Simulation summary

At the PBEsol on HSE06 geometries level, the F-Ge pair ($\mathrm{F_{i}}$–$\mathrm{Ge_{Zr}}$) in monoclinic zirconium dioxide (space group P2$_{1}$/c) (charge 0, spin 1/2, about C1 symmetry, nucleus: F with 3 Zr at 2.15 to 2.64 Å and 3 O at 2.40 to 2.46 Å, part of the defect, 2.4 Å from the atom with the most spin) (remark: a lower, rearranged state exists) shows a net spin on the atom (in its Voronoi cell) of 0.001 electrons. At the LC-ωPBE-D3(BJ)/SMD//B3LYP-D4 level, the H$_{3}$PO$_{4}$-assisted aqueous reaction of H2O with the ring cluster SiF$_{2}$NH(SiH$_{2}$NH)$_{2}$ (a model of silicon nitride) that breaks the Si–N bond of SiF$_{2}$-NH (3 further explicit waters, etchant at 1 mol/L, associative path) (remark: this method missed its lab check; the vibrations don't confirm a saddle) shows a Gibbs energy of the first transition state relative to the separated reactants (Si-O forms, 25 °C) of 40.4 kJ/mol. According to HSE, the H-Mg pair ($\mathrm{H_{i}}$–$\mathrm{Mg_{Si}}$) in 4H-silicon carbide (space group P6$_{3}$mc) (on the quasi-cubic site of Si, net spin 2 μB at charge +1 and 1 μB at charge 0, in a metastable form at charge +1) has a mass-weighted displacement ΔQ between the charge states (+1/0) of 0.93 amu^½ Å and a largest displacement of an atom between the charge states (+1/0) of 0.14 Å. According to DD-PBE0 on HSE06 geometries, an Ir substitutional on Hf in monoclinic hafnia (space group P2$_{1}$/c) (charge +2, spin 3/2, about C1 symmetry, nucleus: Ir with 6 O at 1.86 to 2.01 Å, part of the defect and with the most spin) (remark: transition-metal guests' couplings missed their lab check; the ground state is unsure; the orbital term is left out, and may be large; the isotropic part lacks core polarization) has an axial ¹⁹³Ir hyperfine coupling b (A∥ = a + 2b) of 1.53 MHz.